DFT results

Compound  Symmetry  Case  Theory  Remark  Ionization energy [eV]  experimental value
(0001)-oriented GeAs<sub>2</sub>Te<sub>4</sub> surface  R-3m  -  r2SCAN+D4  -  4.85  -
(001)-oriented strontium metaphosphate surface  P2<sub>1</sub>/c  -  r2SCAN  -  8.26  -
(0001)-oriented rhombohedral bismuth telluride surface  -  -  r2SCAN+D4  -  5.64  Bi2Te3 (R-3m): ionisation energy 5.3 eV (photoemission threshold)
(001)-oriented Mg<sub>2</sub>HgCd<sub>2</sub>Se<sub>5</sub> surface  I-4m2  -  r2SCAN+rVV10  -  6.14  -
(001)-oriented Cs<sub>2</sub>WSe<sub>4</sub> surface  Pnma  -  r2SCAN+rVV10  -  4.88  -
Gd2Ni2O5  Ima2  (010) surface  r2SCAN+U  -  5.37  -
(0001)-oriented DySiO surface  R-3m  -  r2SCAN  4f levels left out  3.21  -
(102)-oriented AgMg<sub>2</sub>AlSe<sub>4</sub> surface  I-42m  -  r2SCAN+rVV10  -  5.81  -
(100)-oriented Tb<sub>2</sub>SiO<sub>4</sub>Se surface  Pbcm  -  r2SCAN  4f levels left out  5.63  -
(001)-oriented niobium tetrafluoride surface  I4/mmm  -  r2SCAN+rVV10  -  6.16  -
(10-11)-oriented Ba<sub>9</sub>Sc<sub>2</sub>Si<sub>6</sub>O<sub>24</sub> surface  R-3  -  r2SCAN  -  4.77  -
Ba2VO4  P21/c  (001) surface  r2SCAN+U+rVV10  -  1.35  -
(110)-oriented half-Heusler ZrRuTe surface  -  -  r2SCAN  -  3.84  -
(20-1)-oriented Sc<sub>2</sub>InS<sub>4</sub> surface  C2/m  -  r2SCAN  -  5.58  -
(010)-oriented monoclinic arsenic triselenide surface  -  -  r2SCAN+rVV10  -  5.52  -
(001)-oriented Sc<sub>4</sub>Sn<sub>2</sub>C surface  I4/mmm  -  r2SCAN  -  3.67  -
(11-1)-oriented Ga<sub>2</sub>Ge<sub>2</sub>O<sub>7</sub> surface  C2/c  -  r2SCAN  -  8.32  -
KCuHfS3  Cmcm  (010) surface  r2SCAN  -  1.99  -
(0001)-oriented BTe surface  P6<sub>3</sub>/mmc  -  r2SCAN+rVV10  -  4.83  -
tetragonal AgTe2Tm  -  (001) slab  r2SCAN+rVV10  4f levels left out  5.35  -
(101)-oriented SrNdCuS<sub>3</sub> surface  Pnma  -  r2SCAN  4f levels left out  4.84  -
(001)-oriented Ba<sub>3</sub>MgSi<sub>2</sub>O<sub>8</sub> surface  C2/c  -  r2SCAN  -  5.49  -
(001)-oriented scheelite-type barium tungstate surface  -  -  r2SCAN  -  7.19  -
(100)-oriented spinel magnesium orthogermanate surface  -  -  r2SCAN+rVV10  -  7.68  -
(11-1)-oriented Ba<sub>2</sub>GeAs<sub>2</sub> surface  P2<sub>1</sub>/c  -  r2SCAN  -  3.05  -
(0001)-oriented Na<sub>2</sub>Mg<sub>3</sub>Br<sub>8</sub> surface  R-3m  -  r2SCAN  -  5.80  -
(0001)-oriented TlNdSe<sub>2</sub> surface  R-3m  -  r2SCAN  4f levels left out  4.35  -
(110)-oriented Cs<sub>2</sub>Mo<sub>3</sub>O<sub>10</sub> surface  C2/c  -  r2SCAN  -  6.94  -
(001)-oriented BaAu<sub>2</sub>As<sub>4</sub> surface  Fddd  -  r2SCAN  -  2.75  -
(0001)-oriented Sb<sub>2</sub>Se<sub>2</sub>S surface  R-3m  -  r2SCAN+D4  -  5.40  -
(111)-oriented dicalcium germanide surface  Fm-3m  -  r2SCAN+rVV10  -  2.93  -
(01-12)-oriented Ba<sub>3</sub>Ir<sub>2</sub>O<sub>9</sub> surface  R-3c  -  r2SCAN  -  5.25  -